Simulation summary

Within r2SCAN, iron diffusion by exchange with a vacancy in HfC [Fm$\bar{3}$m] (replacing hafnium, with a hafnium-site vacancy as its partner) (remark: not checked against measurements; a lower path may be missing; activation energies built on it missed their lab check) is found to have a migration barrier (in all three dimensions) of 4.64 eV and a top of the highest hop in which the guest moves (above the lowest guest-vacancy pair) of 4.11 eV. Within optB86b-vdW on r2SCAN geometries, W migration by the interstitial mechanism in TaB2 [P6/mmm] (remark: not checked against measurements) is found to have a migration barrier (within the (001) plane) of 2.01 eV, a upper bound on the migration barrier (in all three dimensions) of 3.37 eV, a solution energy at the highest saddle (against bulk W) of 11.97 eV, an energy of the true interstitial above the lowest form, where it takes a host atom's site of 0.50 eV and a migration barrier as a true interstitial, never resting on a host atom's site of 2.66 eV. diffusion of the pair of substitutional Sb and a vacancy on Si sites along the Σ11 (113)[1-10] symmetric tilt grain boundary in fluorite CoSi2 was studied in RPBE (remark: not checked against measurements; a lower path may exist), where its migration barrier (along [1-10]) equals 2.34 eV, its migration barrier (along [33-2]) equals 2.48 eV, its migration barrier in the easiest direction minus the bulk's equals 0.80 eV and its migration barrier in the easiest direction minus the bulk's, plus the segregation energy equals -1.39 eV. Potassium diffusion by exchange with a vacancy in Hf [P6$_3$/mmc] (replacing hafnium, with a hafnium-site vacancy as its partner) was studied in PBEsol on r2SCAN geometries (remark: not checked against measurements), where its migration barrier (in all three dimensions) equals 1.21 eV, its top of the highest hop in which the guest moves (above the lowest guest-vacancy pair) equals 1.21 eV and its solute-vacancy binding energy (positive if they attract) equals 0.61 eV. Within optB86b-vdW on r2SCAN geometries, diffusion of interstitial iridium in Ta [Im$\bar{3}$m] (remark: not checked against measurements; activation energies built on it missed their lab check) is found to have a migration barrier (in all three dimensions) of 0.10 eV. Within r2SCAN, antimony diffusion by exchange with a vacancy in WC [P$\bar{6}$m2] (replacing carbon, with a carbon-site vacancy as its partner) (remark: not checked against measurements; activation energies built on it missed their lab check) is found to have a migration barrier (within the (001) plane) of 4.16 eV, a upper bound on the migration barrier (in all three dimensions) of 5.74 eV and a top of the highest hop in which the guest moves (above the lowest guest-vacancy pair) of 4.16 eV. Ruthenium diffusion by exchange with a vacancy in Al [Fm$\bar{3}$m] (replacing aluminum, with an aluminum-site vacancy as its partner) was studied in optB86b-vdW on r2SCAN geometries (remark: not checked against measurements), where its migration barrier (in all three dimensions) equals 1.84 eV, its top of the highest hop in which the guest moves (above the lowest guest-vacancy pair) equals 1.84 eV and its solute-vacancy binding energy (positive if they attract) equals -0.06 eV. Yttrium diffusion by exchange with a vacancy in NbC [Fm$\bar{3}$m] (replacing niobium, with a niobium-site vacancy as its partner) was studied in optB86b-vdW on r2SCAN geometries (remark: not checked against measurements; activation energies built on it missed their lab check), where its migration barrier (in all three dimensions) equals 5.00 eV and its top of the highest hop in which the guest moves (above the lowest guest-vacancy pair) equals 4.34 eV. Within RPBE, diffusion of the pair of substitutional Si and a vacancy on Ti sites along the Σ5 (310)[001] symmetric tilt grain boundary in rock-salt TiN (remark: not checked against measurements) is found to have a migration barrier (along [001]) of 2.99 eV, a migration barrier (along [1-30]) of 2.89 eV, a migration barrier in the easiest direction minus the bulk's of -0.43 eV and a migration barrier in the easiest direction minus the bulk's, plus the segregation energy of -1.58 eV. diffusion of the interstitial H in bulk θ-CuAl2 was studied in RPBE+D4 (remark: the same calculation in r2SCAN missed its lab check; the path in the bulk is nearly flat, and its top is unsure), where its migration barrier equals 0.04 eV. Within RPBE, diffusion of the pair of substitutional Ru and a vacancy on Rh sites in bulk CsCl-type RhAl (remark: not checked against measurements) is found to have a migration barrier of 3.76 eV. diffusion of the pair of substitutional S and a vacancy on Si sites along the (011) twin boundary in C54 TiSi2 (with a the shortest axis and c the longest) was studied in PBEsol (remark: not checked against measurements), where its migration barrier (along [100]) equals 1.54 eV, its migration barrier (along [01-1]) equals 1.54 eV, its migration barrier in the easiest direction minus the bulk's equals 0.55 eV and its migration barrier in the easiest direction minus the bulk's, plus the segregation energy equals -0.04 eV. Cr migration by the vacancy mechanism in NbSi2 [P6222] (on Nb's site, paired with a vacancy of Nb) was studied in PBEsol on r2SCAN geometries (remark: not checked against measurements; an upper bound; activation energies built on it missed their lab check), where its migration barrier (along [010]) equals 5.01 eV, its upper bound on the migration barrier (in all three dimensions) equals 5.13 eV and its top of the highest hop in which the guest moves (above the lowest guest-vacancy pair) equals 5.01 eV. Zn migration by the interstitial mechanism in MgO [Fm-3m] (path: the lowest for long-range travel, charge 0) was studied in r2SCAN (remark: not checked against measurements), where its migration barrier equals 0.85 eV, its migration volume (positive if pressure raises the barrier) equals 3.5 Å³, its slope of the migration barrier with tensile biaxial strain in the (001) plane (minimum over orientations) equals -60 meV/%, its slope of the migration barrier with tensile biaxial strain in the (001) plane (maximum over orientations) equals -34 meV/%, its slope of the migration barrier with tensile strain under uniaxial stress along [110] (minimum over orientations) equals -106 meV/% and its slope of the migration barrier with tensile strain under uniaxial stress along [110] (maximum over orientations) equals 49 meV/%. In migration by the vacancy mechanism in C [Fd-3m] (path: the lowest for long-range travel, on C's site, paired with a vacancy of C, charge -2) was studied in r2SCAN (remark: depends on the cell's size), where its migration barrier equals 10.03 eV. Within RPBE, diffusion of the pair of substitutional Ag and a vacancy on Al sites along the Σ5 (310)[001] symmetric tilt grain boundary in CsCl-type IrAl (remark: not checked against measurements; a path might leave an antisite behind) is found to have a migration barrier (along [1-30]) of 4.72 eV, a migration barrier in the easiest direction minus the bulk's of -1.33 eV and a migration barrier in the easiest direction minus the bulk's, plus the segregation energy of -1.90 eV. Ni migration by the vacancy mechanism in OsAl [Pm-3m] (on Al's site, paired with a vacancy of Al) was studied in r2SCAN (remark: not checked against measurements; an upper bound; activation energies built on it missed their lab check), where its migration barrier (in all three dimensions) equals 4.04 eV and its top of the highest hop in which the guest moves (above the lowest guest-vacancy pair) equals 1.83 eV. Diffusion of interstitial chlorine in cubic Sc$_2$O$_3$ [Ia$\bar{3}$] (path: the lowest for long-range travel, charge +1) was studied in HSE06 (remark: not checked against measurements), where its migration barrier equals 2.18 eV. Within PBEsol, diffusion of interstitial manganese in cubic Y$_2$O$_3$ (path: the lowest for long-range travel, charge +3) (remark: depends on the cell's size; not checked against measurements) is found to have a migration barrier of 1.06 eV. Within PBEsol, diffusion of the F interstitial or interstitialcy along the (10-12) twin boundary in WC-type TaN (remark: not checked against measurements; may depend on the cell's width) is found to have a migration barrier (along [10-1-1]) of 4.01 eV, a migration barrier in the easiest direction minus the bulk's of -1.56 eV and a migration barrier in the easiest direction minus the bulk's, plus the segregation energy of -4.99 eV. Within RPBE on r2SCAN geometries, indium diffusion by exchange with a vacancy in TiAlN$_2$ [I4$_1$/amd] (ordered compound, not a random alloy, X_N–V_N pair (X = migrating atom)) (remark: not checked against measurements; an upper bound; activation energies built on it missed their lab check) is found to have a migration barrier (along [010]) of 3.16 eV, a upper bound on the migration barrier (in all three dimensions) of 3.19 eV and a top of the highest hop in which the guest moves (above the lowest guest-vacancy pair) of 1.59 eV. Within PBEsol, diffusion of the pair of substitutional Sb and a vacancy on Si sites along the (011) twin boundary in MnP-type NiSi (remark: not checked against measurements) is found to have a migration barrier (along [100]) of 1.65 eV, a migration barrier (along [01-1]) of 1.65 eV, a migration barrier in the easiest direction minus the bulk's of 0.08 eV and a migration barrier in the easiest direction minus the bulk's, plus the segregation energy of -0.18 eV. Diffusion of interstitial calcium in WN [Pm$\bar{3}$m] was studied in RPBE on r2SCAN geometries (remark: not checked against measurements), where its migration barrier (in all three dimensions) equals 6.36 eV and its solution energy at the highest saddle (against bulk Ca) equals 7.50 eV. Within PBEsol on r2SCAN geometries, diffusion of interstitial gallium in TaSi$_2$ [P6$_2$22] (remark: not checked against measurements) is found to have a migration barrier (along [001]) of 0.57 eV, a migration barrier (in all three dimensions) of 0.57 eV, a solution energy at the highest saddle (against bulk Ga) of 4.96 eV, an energy of the true interstitial above the lowest form, where it takes a host atom's site of 0.13 eV and a migration barrier as a true interstitial, never resting on a host atom's site of 1.52 eV. Hf migration by the vacancy mechanism in rutile SnO2 [P42/mnm] (path: the lowest for long-range travel along one line, on Sn's site, paired with a vacancy of Sn, charge -4) was studied in HSE06 (remark: depends on the cell's size; not checked against measurements), where its migration barrier equals 3.59 eV, its migration volume (positive if pressure raises the barrier) equals 1.7 Å³, its slope of the migration barrier with tensile biaxial strain in the (001) plane equals -61 meV/%, its slope of the migration barrier with tensile strain under uniaxial stress along [100] (minimum over orientations) equals -81 meV/% and its slope of the migration barrier with tensile strain under uniaxial stress along [100] (maximum over orientations) equals 55 meV/%. Ge migration by the interstitial mechanism in Ti3SiC2 [P63/mmc] was studied in optB86b-vdW on r2SCAN geometries (remark: not checked against measurements), where its migration barrier (within the (001) plane) equals 0.59 eV, its upper bound on the migration barrier (in all three dimensions) equals 9.28 eV and its solution energy at the highest saddle (against bulk Ge) equals 1.69 eV. the silicon adatom on the silicon-terminated (101) face of WSi$_2$ (C11b) (non-reconstructed surface, lowest-γ termination) was studied in PBEsol (remark: the same calculation in r2SCAN missed its lab check on pure metals' adatoms; this ideal face wouldn't be stable in equilibrium), where its migration barrier (along [010]) equals 0.56 eV and its migration barrier (across [010]) equals 0.62 eV. Manganese diffusion by exchange with a vacancy in ZrC [Fm$\bar{3}$m] (replacing carbon, with a carbon-site vacancy as its partner) was studied in optB86b-vdW on r2SCAN geometries (remark: not checked against measurements; a lower path may be missing; activation energies built on it missed their lab check), where its migration barrier (in all three dimensions) equals 2.18 eV and its top of the highest hop in which the guest moves (above the lowest guest-vacancy pair) equals 2.18 eV. Within optB86b-vdW on r2SCAN geometries, iron diffusion by exchange with a vacancy in Nb$_4$N$_3$ [I4/mmm] (replacing niobium, with a niobium-site vacancy as its partner) (remark: not checked against measurements; activation energies built on it missed their lab check) is found to have a migration barrier (within the (001) plane) of 3.10 eV, a upper bound on the migration barrier (in all three dimensions) of 3.17 eV and a top of the highest hop in which the guest moves (above the lowest guest-vacancy pair) of 1.19 eV. Within PBEsol on r2SCAN geometries, diffusion of interstitial iron in TiSi [Pnma] (b < c < a) (remark: not checked against measurements) is found to have a migration barrier (along [010]) of 1.56 eV, a migration barrier (in all three dimensions) of 2.08 eV and a solution energy at the highest saddle (against bulk Fe) of 3.51 eV. Within optB86b-vdW on r2SCAN geometries, diffusion of interstitial germanium in ZrSi$_2$ [Cmcm] (axis convention c < a < b) (remark: not checked against measurements) is found to have a migration barrier (along [001]) of 1.34 eV, a migration barrier (within the (010) plane) of 1.46 eV, a upper bound on the migration barrier (in all three dimensions) of 3.89 eV and a solution energy at the highest saddle (against bulk Ge) of 4.58 eV. Within optB86b-vdW on r2SCAN geometries, molybdenum diffusion by exchange with a vacancy in NbB$_2$ [P6/mmm] (replacing niobium, with a niobium-site vacancy as its partner) (remark: not checked against measurements; activation energies built on it missed their lab check) is found to have a migration barrier (within the (001) plane) of 5.56 eV, a upper bound on the migration barrier (in all three dimensions) of 8.25 eV and a top of the highest hop in which the guest moves (above the lowest guest-vacancy pair) of 5.09 eV.